Computed values

PET-OMat-S+D3(BJ) (machine-learned potential) predicts that Zr2Sn3S5Se5 (P3m1) has a G_VRH of 20.90 GPa, a VRH-averaged elastic modulus E of 52.48 GPa, a single-crystal elastic constant C11 of 115.4 GPa, a single-crystal elastic constant C12 of 30.03 GPa, a single-crystal elastic constant C13 of 14.10 GPa and a single-crystal elastic constant C33 of 34.38 GPa.
PET-OMat-S (machine-learned potential) predicts that Mn3FePt5Ni7 (P2) has a G_VRH of 89.98 GPa, a VRH-averaged elastic modulus E of 229.8 GPa, a frequency of the highest optical mode at Γ in the computed cell of 268.4 cm-1 and a ΔE_mix vs. Cmm2 Fe₄Pt₅Ni₇ and Cmm2 Mn₄Pt₅Ni₇ of -3.790 meV/atom.
PET-OMat-S (machine-learned potential) predicts that Mg₂Si₂As₃P (C2) has a G_VRH of 29.23 GPa, a VRH-averaged elastic modulus E of 75.53 GPa, a frequency of the highest optical mode at Γ in the computed cell of 433.7 cm-1, a ΔE_mix vs. I4̄2d MgSiP₂ and I4̄2d MgSiAs₂ of 2.014 meV/atom, a Hill-averaged Poisson ratio of 0.292 and a longitudinal wave speed c_L in a polycrystal of 5.571 km/s.
PBE predicts that W₂MoSi₆ (C222) (remark: doubtful) has a G_VRH of 149.2 GPa, a VRH-averaged elastic modulus E of 363.8 GPa, a Hill-averaged Poisson ratio of 0.219, a longitudinal wave speed c_L in a polycrystal of 6.954 km/s, a polycrystalline shear wave velocity of 4.169 km/s and an elastic Debye temperature θ_D of 575.4 K.